Computed values

compound  space group  system  functional  remark  result
gas-phase reaction e + ZrCl3Br → ZrCl2Br + Cl⁺ + 2e  -  -  ωB97M-V//ωB97X-D3(BJ)  not checked against measurements  thermochemical threshold energy at 0 K 17.83 eV
a-SiO2 with a surface OH coverage of 4.1 per nm²  -  full inhibitor layer of butylamine (bound by BuNH2 + OH* → C4H10N* + H2O), lateral cell area 1.45 nm², 3.4 molecules per square nanometre  ωB97M-V//r²SCAN+rVV10  r2SCAN+rVV10 missed its lab check on layers' densities and losses; one patch of a glass that a learned potential made; the full layer is unfavourable at 200 °C and 100 Pa; the slab has a lower form; this layer may not form  mean reaction energy per molecule 0.11 eV; reaction energy of putting back the most weakly held molecule 0.22 eV
wurtzite Al0.67Sc0.33N alloyed with Zn at 2.08% of the metal sites and O at 2.08% of the non-metal sites  -  zero pressure, one Al31Sc16ZnN47O SQS, single-domain state  r2SCAN  not checked against measurements  piezoelectric constant e33 2.65 C/m²; piezoelectric constant e31 -0.73 C/m²; piezoelectric constant e15 -0.25 C/m²; piezoelectric constant e31,f of a clamped film -2.46 C/m²
removal of NCO from gaseous SnH3(NCO) to leave SnH3  -  -  B2GP-PLYP-D3(BJ)//ωB97X-D3(BJ)  not checked against measurements  bond dissociation energy at 0 K 4.02 eV
[Cu(C6H4NO2)(H2O)4]⁺ dissolved in water  -  octahedral, doublet, ligand bound by 1 carboxyl O and 1 ring N; ligand, in any protonation state: picolinate  B3LYP-D4/C-PCM with 12 explicit outer waters  -  mean bond length from Cu to the ligand's carboxyl O 2.002 Å; mean bond length from Cu to the ligand's ring N 2.010 Å; mean bond length from Cu to water 2.236 Å; number of hydrogen bonds donated to the outer waters 8; number of hydrogen bonds accepted from the outer waters 4
interstitial O atom in the vicinity of the a-HfO2/a-In3GaZn2O8 interface  -  layer: amorphous HfO2, distance from interface 1: 5.9 Å, bonded atoms: 2 Hf + 1 O (charge +2), 3 Hf (charge -2)  HISS  one site in one model; shallow levels aren't counted; includes a wider rearrangement of the stack; the defect moves or rebonds away from this site  stable charge with the Fermi level at the VBM of amorphous In3GaZn2O8 2 e; stable charge with the Fermi level at the CBM of amorphous In3GaZn2O8 -2 e
an isolated pair of neutral C and Ta atoms  -  lowest electronic state found, relative to the separate atoms  scalar-relativistic ωB97M-V  not checked against measurements; lacks spin-orbit coupling, which matters here  interaction energy (0.8 Å apart) 121.2 eV; interaction energy (0.9 Å apart) 69.88 eV; interaction energy (1 Å apart) 39.45 eV; interaction energy (1.1 Å apart) 20.87 eV; interaction energy (1.2 Å apart) 9.608 eV; interaction energy (1.3 Å apart) 2.791 eV
amorphous mixed oxide of indium, gallium and zinc in the atomic proportions 4:1:1  -  O atom (bonded to 1 In, 1 Ga and 1 Zn; to 3 In and 1 Ga without the defect; 2.33 Å from the defect) at an O vacancy holding one H (charge -1; as H on metal; the missing O was bonded to 3 In and 1 Ga; nearest metals In at 1.6 Å, In at 1.7 Å, In at 2.5 Å, In at 3.3 Å and In at 3.4 Å)  LAK on r²SCAN geometries  such values missed their lab check; a learned potential made the glass; it may ionize in a larger cell; metals trap two of the electrons, and in HSE06 such forms are almost never as stable as charge +1  quadrupole coupling C_Q of ¹⁷O 2.68 MHz
Mo–(CH3)3CN bond cleavage in adsorbed Mo((CH3)3CN) on Mo(111), with both fragments staying adsorbed  -  -  rev-vdW-DF2  -  Mo-N distance in the transition state (breaking bond) 3.23 Å; magnitude of the transition state's imaginary frequency (rigid slab) 76 cm-1; net Bader charge on the adsorbate in the transition state -1.01 e; zero-point correction to the forward barrier -0.03 eV
gas-phase dissociation Pd(hfac)2 → Pd(hfac) + hfac  -  hfac: hexafluoroacetylacetonato  r²SCAN-D4//ωB97X-D3(BJ)  not checked against measurements  bond dissociation energy at 0 K 3.89 eV
a-Si3N4 with 4.3 NH2/nm² and 4.3 NH/nm²  -  methoxo(methyl)bis(methylcyclopentadienyl)hafnium adsorbed, 1.16 nm² surface unit cell  ωB97M-V//r²SCAN+rVV10  not checked against measurements; one patch of a glass that a learned potential made; the slab has a lower form  molecular adsorption energy (negative if bound) -1.17 eV
InGaZnO4  P2/m  Fe_Ga, Ga and Zn ordered in rows, charge 0, spin 5/2, about Cs symmetry, nucleus: Ga with 5 O at 1.87 to 2.17 Å, 3.31 Å from the atom with the most spin, mean of 2 alike  r²SCAN on HSE06 geometries  the isotropic part lacks core polarization; in a test radical the isotropic part was over 25% off the all-electron value  isotropic ⁶⁹Ga hyperfine coupling a 9.05 MHz; axial ⁶⁹Ga hyperfine coupling b (A∥ = a + 2b) 0.82 MHz
a 3-atom Ru cluster on bare InP(110)  -  lowest form found, including any reaction with the surface  r²SCAN+rVV10  an atom lies within the surface; it reacts with the surface, and a lower structure may well be missing  shortest Ru-Ru distance within the cluster 2.77 Å; shortest distance to a surface P atom 2.18 Å; net Bader charge on the cluster -0.53 e; net Hirshfeld spin moment on the cluster 0.0 μB; adhesion energy against the free cluster frozen in this shape (positive if bound) 13.27 eV
HfO2  Pca2_1  V_Hf, net magnetization 0 μB (q = 0), 1 μB (q = -1)  DD-r²SCAN + one-dimensional multiphonon theory with HSE06 coupling  the same atoms are lower as another defect; a lower electronic state was found; the carrier changes its orbital on the way; one vibration describes it poorly; other routes probably dominate; such values missed their lab check badly, and real capture can be far faster  direct multiphonon capture cross-section at 300 K (hole capture at charge -1) 3.3e-19 cm²
amorphous mixed oxide of indium, gallium and zinc in the atomic proportions 1:2:1  -  O atom (of those within 4 Å) whose 1s level changes most at an O vacancy (charge 0)  LAK with a full core hole on r²SCAN geometries  such values missed their lab check; a learned potential made the glass; some sites include a lasting rearrangement of the glass  centroid of the O K-edge absorption (over 528 to 548 eV, with 1 eV broadening, calibrated to ZnO's measured peak, mean over 16 sites) 538.59 eV; centroid of the O K-edge absorption (over 528 to 548 eV, with 1 eV broadening, calibrated to ZnO's measured peak, lowest of 16 sites) 537.98 eV; centroid of the O K-edge absorption (over 528 to 548 eV, with 1 eV broadening, calibrated to ZnO's measured peak, highest of 16 sites) 538.99 eV; scatter (1σ) of the centroid of the O K-edge absorption (over 16 sites) 0.26 eV; centroid of the O K-edge absorption (over 528 to 548 eV, with 1 eV broadening, calibrated to ZnO's measured peak, mean over the 4 sites where it's bonded to 2 Ga and 1 Zn) 538.79 eV; centroid of the O K-edge absorption (over 528 to 548 eV, with 1 eV broadening, calibrated to ZnO's measured peak, mean over the 4 sites where it's bonded to 1 In, 1 Ga and 1 Zn) 538.56 eV
Ru_2/c-TaN(100) (clean surface, distorted cubic substrate)  -  most favorable adsorption geometry found, cluster unreacted with the surface  PBEsol  the same calculation in r2SCAN+rVV10 missed its lab check; rests on an intact structure that is metastable against reacting with the surface; a soft, vacancy-free slab, unlike the real crystal  binding energy per atom against isolated adatoms (positive if bound) 0.32 eV; energy to detach one atom as an isolated adatom 0.64 eV
the gas-phase dissociation GaHEt2⁺ → GaHEt⁺ + C2H5  -  -  ωB97M-V//ωB97X-D3(BJ)  not checked against measurements  dissociation energy at 0 K 0.97 eV
H-covered GaN(0001)  -  reaction GaCl3(g) + H* → GaCl2* + HCl(g) (exchange with a surface group; the molecule's Cl atom bonds to the surface group's H atom, and the rest of the molecule stays on the surface) at a surface Ga atom, H on three top atoms in four, 1.05 nm² cell  rev-vdW-DF2//r²SCAN+rVV10  not checked against measurements  adsorption energy before reaction (negative if bound) -1.43 eV; reaction energy (from the separated reactants to the separated products) -0.90 eV; reaction energy (from the separated reactants to the adsorbed products, before desorption) -1.13 eV; desorption energy of the gaseous product 0.23 eV
1T-HfSe2 monolayer, free-standing, with one top-side Se point vacancy and one Au atom  -  -  HSE06+rVV10 on r²SCAN+rVV10 geometries  not checked against measurements  barrier to pass through the sheet from where it lands (from above) 3.79 eV; barrier to pass through the sheet from where it lands (from below) 0.75 eV
the gas-phase reaction SbH2(vinyl) → SbH2 + vinyl  -  -  a collision-limit estimate on ωB97M-V//PBE0-D3(BJ)  not checked against measurements  log10 of an upper bound on the high-pressure rate constant in s⁻¹ (200 °C) -11.2; log10 of an upper bound on the high-pressure rate constant in s⁻¹ (300 °C) -6.0; log10 of an upper bound on the high-pressure rate constant in s⁻¹ (400 °C) -2.4
wurtzite AlN  P6_3mc  Al_N, charge 0, spin 1, about C3v symmetry, nucleus: N with 4 Al at 1.87 to 1.92 Å, 3.17 Å from the atom with the most spin, mean of 6 alike  HSE06  -  isotropic ¹⁴N hyperfine coupling a 8.82 MHz; axial ¹⁴N hyperfine coupling b (A∥ = a + 2b) 1.56 MHz; net spin on the atom (in its Voronoi cell) 0.063 electrons; net s spin on the atom (in its PAW sphere) 0.006 electrons; net p spin on the atom (in its PAW sphere) 0.038 electrons
Zr-doped o-HfO2 (Pca2₁) at 25% of the cation sites, with the dopants layered in successive adjacent cation planes perpendicular to b  -  at zero stress, Hf24Zr8O64 supercell without domain walls, tensor axes: 1 long axis, 3 along P (P = 0 in fluorite)  PBEsol  not checked against measurements  elastic constant C44 89 GPa; elastic constant C55 91 GPa; elastic constant C66 131 GPa
Ru(0001) (clean surface)  -  reaction Ru(dmbd)(CO)3 → Ru(dmbd)(CO)2* + CO* (Ru(dmbd)(CO)3 = tricarbonyl(2,3-dimethylbutadiene)ruthenium) at a full inhibitor layer of bis(dimethylamino)dimethylsilane (bound by SiMe2(NMe2)2 → SiC6H17N2* + ½ H2; 1.9 per nm²), less one molecule per cell,, 1.57 nm² supercell, gas pressure 10 Pa  transition-state theory on optB88-vdW//r²SCAN+rVV10  not checked against measurements; with estimated vibrations  Arrhenius activation energy of the reaction from the adsorbed state (250 °C) 0.23 eV; log10 of the rate constant of the reaction from the adsorbed state in s⁻¹ (250 °C) 10.9; log10 of the reverse rate constant in s⁻¹ (250 °C) 9.9; log10 of the forward rate per site in s⁻¹, ignoring the reverse reaction (250 °C) 4.1
Cl on O's site in amorphous In-Ga-Zn oxide (In:Ga:Zn = 1:3:6)  -  at an O site originally bonded to Zn at 1.93 Å, Zn at 1.98 Å, Zn at 2.00 Å, Zn at 2.11 Å, Fermi level at the conduction band minimum, against ½Cl2 and ½O2  HSE06 (relaxed in HSE06)  a learned potential made the glass; not checked against measurements; one site in one model  formation energy (charge +1) 1.30 eV; formation energy (charge -1) 3.17 eV